With HSE03+SOC, we obtain for a two-dimensional (2D) nanosheet of NbNi2Te2Se in P21/m (1L nanosheet) a calculated bandgap energy of 0.00 eV.

Calculations on ordered AlP0.8Sb0.2(100) surface in I-4 (t_film = 4.4 Å) with HSE yield a calculated bandgap energy of 0.61 eV.

Calculations on PtCu4(110) surface in I4/mmm (t_film = 5.8 Å) with r²SCAN yield a work function φ of 5.02 eV.

Calculations on ScTiO in P4/nmm with MS0 (remark: doubtful: it includes the strain energy of another functional's geometry) yield a formation energy from the elements of -2.04 eV atom⁻¹.

With r²SCAN, we obtain for ordered Cd0.75Zn0.25S0.75Te0.25(11-20) surface in R3m (t_film = 4.1 Å) (remark: doubtful: it includes the strain energy of another functional's geometry) a surface energy of 0.75 J/m2.

Calculations on Fe3Si4(010) surface in C2/m (t_film = 7.2 Å) with HISS yield a net magnetization of 1.09 Bohr magnetons per atom.

Calculations on YRh2Sn(100) surface in I4/mmm (t_film = 8.9 Å) with TM (remark: doubtful: it includes the strain energy of another functional's geometry) yield a surface energy of 1.53 J/m2.

Calculations on Lu5Ir2 in C2/c with HSE yield a calculated bandgap energy of 0.00 eV.

With LDA, we obtain for a sheet of Hf2ZrTiSe8 in P2 (1 layer) an ionization potential (IP) of 5.78 eV.

Calculations on LuCoH3(100) surface in Cmcm (t_film = 7.1 Å) with HSE yield a calculated minimum direct energy gap of 0.710 eV.

Calculations on HfCoSi2(001) surface in Cmcm (t_film = 5.8 Å) with HSE yield a density of states within about 0.2 eV of the Fermi energy of 0.374 states/eV per atom.

With HSE, we obtain for a slab cut parallel to the (001) plane of RuInO4 (~8 Å thick, indexed on the ordered crystal's axes, outermost O replaced by Se) a calculated bandgap energy of 0.00 eV.